First-principles data

calcium monoaluminate (space group P2₁, #4), (101̄) facet | the study of adsorption in HSE06+D4 (starting from r2SCAN's structures) | NH₃ adsorption energy (HSE06+D4): -1.35 eV
NiTeO₄ (space group P2₁/c, #14), (111̄) facet | the study of adsorption in HSE06+D4 (starting from r2SCAN's structures) | NH₃ adsorption energy (HSE06+D4): -2.01 eV
chalcopyrite zinc tin diarsenide, (110) facet | the study of adsorption in HSE06+D4 (starting from r2SCAN+rVV10's structures) | NH₃ adsorption energy (HSE06+D4): -1.23 eV
Li₂TiTeO₆ (space group Pnn2, #34), (100) facet | the study of adsorption in HSE06+D4 (starting from r2SCAN's structures) | NH₃ adsorption energy (HSE06+D4): -1.26 eV
FePdSb6 (space group Pn-3), (100) surface, slab: large | the study of adsorption in HSE06+D4 (starting from r2SCAN+rVV10's structures) | NH₃ adsorption energy (HSE06+D4): -1.35 eV
SmNbO4 (space group C2/c), (010) surface, slab: large | the study of adsorption in HSE06+D4 (starting from r2SCAN's structures) | NH₃ adsorption energy (HSE06+D4): -1.09 eV
CuGa₂AsS₂ (space group I4̄m2, #119), (100) facet | the study of adsorption in HSE06+D4 (starting from r2SCAN's structures) | NH₃ adsorption energy (HSE06+D4): -1.77 eV
cubic lanthanum aluminium oxide (space group Pm3̄m, #221), (110) facet | the study of adsorption in HSE06+D4 (starting from r2SCAN's structures) | NH₃ adsorption energy (HSE06+D4): -1.27 eV
LiNiNbO₄ (space group P4₁22, #91), (110) facet, slab: large | the study of adsorption in HSE06+D4 (starting from r2SCAN's structures) | NH₃ adsorption energy (HSE06+D4): -1.12 eV
Ca2Al2O5 (space group Ima2), (010) surface | the study of adsorption in HSE06+D4 (starting from r2SCAN's structures) | NH₃ adsorption energy (HSE06+D4): -1.84 eV